Simulation summary

- wurtzite AlN, hydrogen–nitrogen defect pair (Hᵢ–Nᵢ), charge +1, C1 symmetry: PBEsol at r2SCAN's lattice H–N bond length at the defect 1.052 Å, d(H···N) from the defect H to the closest acceptor it faces 2.015 Å